Computed values

[r²SCAN+rVV10] ZrBr4 [P2/c]: E_f = -1.58 eV atom⁻¹ [lab value: ZrBr4 (cubic, Pa-3): formation enthalpy = -759.8 kJ/mol, or -1.575 eV/atom (298 K)]